First-principles data

crystal; symmetry; functional; result
shandite Ni3Sn2S2; -; DFT-r2SCAN; "avg. Bader charge (Ni) 0.08 e; avg. Bader charge (Sn) 0.65 e; avg. Bader charge (S) -0.78 e"
Ni1 Sb1 Se1; Pmn21; DFT-r2SCAN; "avg. Bader charge (Ni) 0.09 e; avg. Bader charge (Sb) 0.47 e; avg. Bader charge (Se) -0.55 e"
Ba4 Hf1 P4; P-43n; r2SCAN+rVV10; "avg. Bader charge (Ba) 1.35 e; avg. Bader charge (Hf) 1.68 e; avg. Bader charge (P) -1.77 e"
Ag2 O4 Se1; Fddd; DFT-r2SCAN; "avg. Bader charge (Ag) 0.73 e; avg. Bader charge (Se) 2.90 e; avg. Bader charge (O) -1.09 e"
C2 N1 O1 Ti4; P2/m; DFT-r2SCAN; "avg. Bader charge (Ti) 1.79 e; avg. Bader charge (C) -1.97 e; avg. Bader charge (O) -1.44 e; avg. Bader charge (N) -1.80 e"
La2Y3S4; C2/m; DFT-r2SCAN; "avg. Bader charge (La) 1.15 e; avg. Bader charge (Y) 1.47 e; avg. Bader charge (S) -1.68 e"
NdSm2Tb5; Pbam; DFT-r2SCAN; "avg. Bader charge (Nd) 0.02 e; avg. Bader charge (Sm) 0.05 e; avg. Bader charge (Tb) -0.02 e"
O8 Si1 Sn6; P63mc; DFT-r2SCAN; "avg. Bader charge (Sn) 1.37 e; avg. Bader charge (Si) 3.29 e; avg. Bader charge (O) -1.44 e"
Fe2 Se4 V1; Cm; r2SCAN+rVV10; "avg. Bader charge (Fe) 0.74 e; avg. Bader charge (V) 1.26 e; avg. Bader charge (Se) -0.69 e"
Au2 F19 Sb3 Xe2; P-1; r2SCAN+rVV10; "avg. Bader charge (Au) 1.07 e; avg. Bader charge (Sb) 3.39 e; avg. Bader charge (Xe) 0.41 e; avg. Bader charge (F) -0.69 e"
Ba1 Li1 N3 U1; P21/m; DFT-r2SCAN; "avg. Bader charge (Li) 0.85 e; avg. Bader charge (Ba) 1.44 e; avg. Bader charge (U) 2.46 e; avg. Bader charge (N) -1.58 e"
Au1 Bi1 Ca1 Pd1; F-43m; DFT-r2SCAN; "avg. Bader charge (Ca) 1.39 e; avg. Bader charge (Pd) -0.65 e; avg. Bader charge (Au) -0.85 e; avg. Bader charge (Bi) 0.11 e"
Ba2 Ge1 Ir1 Pd1; P4/nmm; DFT-r2SCAN; "avg. Bader charge (Ba) 1.17 e; avg. Bader charge (Ir) -0.83 e; avg. Bader charge (Pd) -1.38 e; avg. Bader charge (Ge) -0.14 e"
MgZrCdTl; Pmmm; DFT-r2SCAN; "avg. Bader charge (Mg) 1.44 e; avg. Bader charge (Zr) 1.02 e; avg. Bader charge (Cd) -1.02 e; avg. Bader charge (Tl) -1.44 e"
Hf2 In1 Rh3; P-3m1; DFT-r2SCAN; "avg. Bader charge (Hf) 1.72 e; avg. Bader charge (Rh) -1.27 e; avg. Bader charge (In) 0.38 e"
Ga1 I4 Na1 Rb2; P2/m; r2SCAN+rVV10; "avg. Bader charge (Rb) 0.81 e; avg. Bader charge (Na) 0.88 e; avg. Bader charge (Ga) 0.57 e; avg. Bader charge (I) -0.77 e"
Ca3 Pt2 Si4; C2/m; DFT-r2SCAN; "avg. Bader charge (Ca) 1.39 e; avg. Bader charge (Pt) -2.11 e; avg. Bader charge (Si) 0.01 e"
As6 Ba5 Ti2; Pbam; r2SCAN+rVV10; "avg. Bader charge (Ba) 1.33 e; avg. Bader charge (Ti) 1.48 e; avg. Bader charge (As) -1.60 e"
SnIrSe4; C2/m; r2SCAN+rVV10; "avg. Bader charge (Sn) 1.25 e; avg. Bader charge (Ir) 0.29 e; avg. Bader charge (Se) -0.38 e"
RbCaTiF6; Imma; r2SCAN+U; "avg. Bader charge (Rb) 0.93 e; avg. Bader charge (Ca) 1.70 e; avg. Bader charge (Ti) 2.19 e; avg. Bader charge (F) -0.80 e"
Ge2 K2 Mg2 O7; P-31m; DFT-r2SCAN; "avg. Bader charge (K) 0.84 e; avg. Bader charge (Mg) 1.76 e; avg. Bader charge (Ge) 2.41 e; avg. Bader charge (O) -1.43 e"
K2SrV4O12; P4/nbm; DFT-r2SCAN; "avg. Bader charge (K) 0.89 e; avg. Bader charge (Sr) 1.71 e; avg. Bader charge (V) 2.26 e; avg. Bader charge (O) -1.04 e"
Ag3 F6 Sc1; P6322; DFT-r2SCAN; "avg. Bader charge (Ag) 0.78 e; avg. Bader charge (Sc) 2.24 e; avg. Bader charge (F) -0.76 e"
K4 S14 Ti3; C2/c; DFT-r2SCAN; "avg. Bader charge (K) 0.85 e; avg. Bader charge (Ti) 1.79 e; avg. Bader charge (S) -0.63 e"